DFT results

## the aqueous cleavage of the Si-Si bond of SiH(SiH3)2-SiH3 (a cluster model of silicon) by water, 3 further explicit waters, in pure water, direct path with no adduct
LC-ωPBE-D3(BJ)/SMD//B3LYP-D4 results
remark: this method missed its lab check; the change with temperature is unreliable
log10 of the Eyring rate per bond in s⁻¹ (80 °C, in pure water): -11.0
log10 of the Eyring rate per bond in s⁻¹ (160 °C, in pure water): -7.9

## oxygen vacancy (V_O) in amorphous indium zinc oxide with In:Zn = 1:1, simulation cell of 162 atoms, sample ID 3
r2SCAN results
remark: a learned potential made the glass; not checked against measurements; the RPA puts such levels lower in energy; the neutral vacancy may ionise in a larger cell
transition level below conduction band (+2/0, between each charge's most stable site): -0.74 eV

## atomic H adlayer on Si-terminated CoSi₂(111), slab cell with a surface area of 1.12 nm²
rev-vdW-DF2 results
work function (10.8 per nm²): 4.57 eV
mean Bader charge per adsorbate (10.8 per nm²): -0.47 e
work function (13.5 per nm²): 4.83 eV
mean Bader charge per adsorbate (13.5 per nm²): -0.49 e
work function (16.1 per nm²): 4.82 eV
mean Bader charge per adsorbate (16.1 per nm²): -0.44 e

## fluorine-on-oxygen substitutional defect in amorphous indium-gallium-zinc oxide (In:Ga:Zn molar ratio of 1:1:4), O site originally coordinated by two Zn at 1.97 and 1.97 Å and two In at 2.08 and 2.48 Å
r2SCAN results
remark: a learned potential made the glass; not checked against measurements; one site in one model
reaction energy of filling the O vacancy (negative if favourable) (from ½F2, charge 0 when empty and +1 when filled, Fermi level at the conduction band minimum): -4.62 eV
reaction energy of filling the O vacancy (negative if favourable) (from ½F2, charge +2 when empty and +1 when filled, Fermi level at the conduction band minimum): -4.38 eV